{"formula": "BaSrO2", "sg": "R-3m", "case": "-1.5% biaxial strain in the (0001) plane", "xc": "PBEsol+D3(BJ)", "remark": "without LO-TO splitting", "highest zone-center phonon [cm⁻¹]": 430}
{"formula": "TiAl", "sg": "P-6m2", "case": "-3% biaxial strain in the (0001) plane, other dimensions held", "xc": "MACE-MPA-0 (machine-learned potential)", "remark": "without LO-TO splitting", "highest zone-center phonon [cm⁻¹]": 256}